Calculated properties

| crystal | symmetry | theory | result |
|---|---|---|---|
| C6H8Ag2N4O6S | No. 2 | r2SCAN+rVV10 | electron mass (along c) 1.3 m_e; electron mass (at 3° from b) 35 m_e |
| Rb2NaInBr6 | No. 87 | r2SCAN+rVV10 | field gradient Vzz (Rb) -2.32 ×10²¹ V/m²; field gradient's asymmetry (Rb) 0.00; quadrupole coupling size (Rb) 7.49 MHz; highest NQR line (Rb) 3.74 MHz; field gradient Vzz (Na) 0.35 ×10²¹ V/m²; field gradient's asymmetry (Na) 0.00 |
| RhAuBi3 | P21/c | r2SCAN+rVV10 | mean Bader basin volume (Rh) 20.1 Å³; mean Bader basin volume (Au) 24.6 Å³; mean Bader basin volume (Bi) 27.7 Å³ |
| BaSrMgZn | P4mm | r2SCAN meta-GGA | interband ε2 (0.5 eV) 85; interband ε2 (0.75 eV) 52; interband ε2 (1 eV) 23; interband ε2 (1.25 eV) 13; interband ε2 (1.5 eV) 10; interband ε2 (2 eV) 12 |